DFT results

We ran r²SCAN on Ca2Pt2ZnIn3 in Cm (remark: metallic, and in good metals electrons carry most of the heat) and found that its bulk over shear modulus is 2.70, its longitudinal sound speed is 3.55 km/s, its transverse sound speed is 1.77 km/s, its mean sound speed is 1.98 km/s, its Debye temperature is 212 K and its minimum lattice thermal conductivity is 0.51 W/(m K).
We ran r²SCAN on La2Pt3Al4Sn in P-4m2 and found that its colour CIELAB (L*) is 76, its colour CIELAB (a*) is 4, its colour CIELAB (b*) is 0.00 and its colour CIELAB (C*) is 4.
When RbBBr4 in Pmn2_1 is calculated with r²SCAN+rVV10, the energy of formation is -1.06 eV per atom.
When Ba3LuCrS6 in R-3c is calculated with r²SCAN+rVV10, the electron mass (in the ab plane) is 2.0 m_e and the electron mass (along c) is 2.4 m_e.
We ran r²SCAN on MgRh3In2 in P4/mmm (remark: metallic, and in good metals electrons carry most of the heat) and found that its bulk over shear modulus is 1.97, its longitudinal sound speed is 5.16 km/s, its transverse sound speed is 2.84 km/s, its mean sound speed is 3.16 km/s, its Debye temperature is 375 K and its minimum lattice thermal conductivity is 0.95 W/(m K).
We ran r²SCAN on Li2MgPuSe4 in P2/m and found that its sizes of spin moments (with spin-orbit coupling, Pu) is 3.94 μB.
We ran r²SCAN on RhGeF6 in P-1 and found that its shear modulus is 26.4 GPa, its Young's modulus is 64.5 GPa, its Poisson ratio is 0.22, its density is 4.89 g/cm³, its hydrostatic bulk modulus is 36.2 GPa and its universal anisotropy index is 4.9.
When NaBiCr2O8 in I-4m2 is calculated with r²SCAN, the electrons per atom (filled shells, Bi 6s) is 1.8, the band centre from the valence band top (filled shells, Bi 6s) is -7.35 eV, the electrons per atom (filled shells, Bi 6p) is 1.0, the band centre from the valence band top (filled shells, Bi 6p) is -3.97 eV, the electrons per atom (filled shells, Cr 3d) is 3.9 and the band centre from the valence band top (filled shells, Cr 3d) is -3.52 eV.
We ran r²SCAN on BaLa2FeN4 in Cmcm and found that its electrons per atom (filled shells, Ba 5p) is 5.9, its band centre from the Fermi level (filled shells, Ba 5p) is -13.34 eV, its electrons per atom (filled shells, La 5d) is 1.5, its band centre from the Fermi level (filled shells, La 5d) is -2.41 eV, its electrons per atom (filled shells, La 4f) is 0.2 and its band centre from the Fermi level (filled shells, La 4f) is -1.64 eV.
We ran r²SCAN+rVV10 on Ba3Ca2Sb3 in P63/mcm and found that its electrons outside the atoms per formula unit is 0.29.
When KHoP4O12 in C2/c is calculated with r²SCAN, the elastic constant (C11) is 100 GPa, the elastic constant (C12) is 2.6 GPa, the elastic constant (C13) is 15.8 GPa, the elastic constant (C22) is 68.1 GPa, the elastic constant (C23) is 26.6 GPa and the elastic constant (C33) is 113 GPa.
We ran r²SCAN+rVV10 on CsTlAgBr3 in P2_1/m and found that its nearest neighbours (Ag–Br) is 2.65 Å, its nearest neighbours (Tl–Br) is 3.19 Å and its nearest neighbours (Cs–Br) is 3.47 Å.
We ran r²SCAN+rVV10 on Ba2Ag4BiAs3 in P-4m2 and found that its bulk modulus is 65 GPa.
When TiPd in P4/mmm is calculated with r²SCAN, the shear modulus is 63.8 GPa, the Young's modulus is 170 GPa, the Poisson ratio is 0.33, the density is 8.30 g/cm³, the hydrostatic bulk modulus is 165 GPa and the universal anisotropy index is 1.2.
When TiNb3In2C2 in P3m1 is calculated with r²SCAN, the field gradient Vzz (Ti) is 2.16 ×10²¹ V/m², the field gradient's asymmetry (Ti) is 0.00, the quadrupole coupling size (Ti) is 12.9 MHz and the highest NQR line (Ti) is 2.77 MHz.
We ran r²SCAN on Th2Ta6O19 in P6_3/mcm and found that its distance to the next valence band is 0.00 eV.
We ran r²SCAN on NiRh3Ge in Cmcm and found that its states at the Fermi level per eV per atom of its element (Ni 3d) is 0.61, its states at the Fermi level per eV per atom of its element (Rh 4d) is 0.73, its states at the Fermi level per eV per atom of its element (Ge 4s) is 0.026 and its states at the Fermi level per eV per atom of its element (Ge 4p) is 0.10.
We ran r²SCAN on FeSi2 in P4/mmm and found that its reflectance (450 nm) is 43 %, its reflectance (550 nm) is 45 %, its reflectance (633 nm) is 44 % and its reflectance (650 nm) is 44 %.
We ran r²SCAN on Ca3MgU2N6 in C2/m and found that its field gradient Vzz (Mg) is -1.19 ×10²¹ V/m², its field gradient's asymmetry (Mg) is 0.26, its quadrupole coupling size (Mg) is 5.74 MHz and its highest NQR line (Mg) is 1.70 MHz.
When Na3FeO3 in Cc is calculated with r²SCAN+U, the mean Bader charge (Na) is 0.86 e, the mean Bader charge (Fe) is 1.69 e and the mean Bader charge (O) is -1.42 e.
We ran r²SCAN on Ti2Sn in Pnma and found that its states at Fermi level with spin-orbit coupling is 0.55 per eV per atom.
When Sr3Pd4Si4 in Immm is calculated with r²SCAN, the elastic constant (C44) is 39.5 GPa, the elastic constant (C55) is 42.7 GPa and the elastic constant (C66) is 34.2 GPa.
When VCrInC in P-3m1 is calculated with r²SCAN, the volume is 13.5 Å³ per atom.
We ran r²SCAN on Cs5InPb8 in R-3m and found that its mean Bader basin volume (Cs) is 43.6 Å³, its mean Bader basin volume (In) is 31.6 Å³ and its mean Bader basin volume (Pb) is 47.4 Å³.